DFT results

compound  symmetry  functional  remark  enthalpy of mixing ΔH<sub>mix</sub> from the P4/mmm end members MoIr and MoRh [meV atom⁻¹]
Mo<sub>4</sub>IrRh<sub>3</sub>  I4/mmm  LDA  doubtful: it includes the strain energy of another functional's geometry  -3.259